YSc4InN6 (P3m1), neutral N vacancy (site 1 of 6), 36-atom cell
functional: HSE06
theoretical largest eigenvalue gap in the neighborhood of the Fermi level: 0.816 eV
theoretical energy of the lowest unoccupied state relative to the highest occupied state: 0.000 eV

UCuAs₂ (P4/nmm, tetragonal), (100) surface, 5.9 Å thick film
functional: HSE06
remark: doubtful
workfunction: 3.93 eV

HfPdZn2 (F-43m)
functional: SevenNet-0 (machine-learned potential)
remark: without LO-TO splitting
highest optical phonon frequency at Γ: 153 cm⁻¹

MgAu₄Zn₂Al (R3̄m, rhombohedral)
functional: r2SCAN
lattice constant a: 4.503 angstrom
c: 22.07 angstrom
calculated density: 12.47 g/cm³
avg. NN distance r_NN: 2.694 angstrom
shortest interatomic distance: 2.638 angstrom

LuZnSn₂, (100) slab, roughly 8 angstroms thick
functional: WC
remark: doubtful
DOS within ~0.2 eV of E_F: 0.620 states/eV per atom

L12 PtNi₃ (Pm3̄m, cubic), Mg_Pt, substitution level 1/8
functional: r2SCAN
remark: doubtful: the average over energy may be far from the value at the Fermi level itself, and can even change the other way
spin polarization P close to the Fermi level: -66.76 %

RuNi₄Al₅ (C2/m, monoclinic), (100) surface, 17.8 Å thick film
functional: r²SCAN+rVV10
remark: doubtful: it includes the strain energy of another functional's geometry
surface energy γ: 2.33 J/m2

TiNb₅Mo₆ (Immm, orthorhombic), neutral v_Nb (site 3 of 3), 24-atom simulation cell
functional: HSE06
DOS within ~0.4 eV of E_F: 0.792 states/eV per atom

BaAuSb (P6₃/mmc, hexagonal), neutral v_Sb, supercell size: 24 atoms, reference: pure elements
functional: LAK
remark: doubtful: it includes the strain energy of another functional's geometry
defect formation enthalpy ΔH_f: 2.16 eV

CaIn6Sn (P4/mmm)
functional: r²SCAN+SOC
remark: doubtful
DOS within ~0.4 eV of E_F: 0.411 states/eV per atom

Sc₈RuPtPd₄Zn₂ (C2/m, monoclinic)
functional: SG4
DOS within ~0.4 eV of E_F: 0.653 states/eV per atom

LaCo₄B₄ (P4₂/n, tetragonal)
functional: HSE06
DOS within ~0.4 eV of E_F: 0.279 states/eV per atom

CrFe₄Rh (F4̄3m, cubic), neutral Cr_Fe, 24-atom simulation cell
functional: mBEEF
remark: doubtful
DOS within ~0.4 eV of E_F: 0.875 states/eV per atom
spin polarization P close to the Fermi level: 9.34 %
total spin magnetic moment of the cell: 56.47 μ_B
largest local magnetic moment (spin contribution): 3.470 μ_B

Li₅CuO₄ (P1̄, triclinic), (100) surface, 13.2 Å thick film
functional: r²SCAN-L
ionization energy: 4.34 eV

Ca3Ag2Zn (P4/mmm), (101) surface, 6.9 Å film
functional: LDA
remark: doubtful
DOS within ~0.2 eV of E_F: 0.534 states/eV per atom

IrO₂ (P4₂/mnm, tetragonal), Sr_Ir, substitution level 1/8
functional: r2SCAN
substitution energy E_sub: -1.46 eV

Ti2CSb (R-3m)
functional: r²SCAN+rVV10
formation energy: -0.78 eV atom⁻¹

Hf₅MoRu₄ (P4/mmm, tetragonal)
functional: r²SCAN+SOC
DOS within ~0.2 eV of E_F: 0.428 states/eV per atom

Hf6MnAs2 (P-62m)
functional: HSE06
remark: doubtful: it includes the strain energy of another functional's geometry
formation energy: -0.54 eV atom⁻¹

MnB (I4₁/amd, tetragonal)
functional: r2SCAN
lattice constant a: 2.963 angstrom
c: 15.31 angstrom

HgAlGaSe₂ (C2/m, monoclinic)
functional: PBE0+SOC
remark: doubtful: it relaxed to a cell whose proportions differ from the given one's by over 8%
volume per atom: 29.6 Å³ per atom

AuCu₂SiS₄ (I4̄2m, tetragonal), (100) surface, 10.7 Å thick film
functional: r2SCAN
workfunction: 6.23 eV

TaSiP (P4/nmm), (100) surface, 10.2 Å film
functional: r2SCAN
workfunction: 4.63 eV

Mo2AlC (R3m), B substituting for C, 25% B
functional: r2SCAN
lattice constant a: 3.023 angstrom
c: 20.17 angstrom
avg. dopant–NN distance (6 neighbors): 2.144 angstrom
lattice volume change on a per-atom basis: 0.786 %